Computed values

Al8IrNiFe6 (space group #139) by PET-OMat-S (machine-learned potential) => lowest q = 0 optical phonon frequency ν$_{opt}$ (minus sign if imaginary) -35.75 cm-1